Computed values

formula	space group	system	theory	result
Cd2PCl	P3m1, #156	-	PET-MAD-S 1.6 (machine-learned potential)	mean atomic volume 27.8 Å^3/atom
YInSi2O7	C2, #5	-3% strain applied along the [001] axis	DFT-PBE	average electron effective mass 0.47 m₀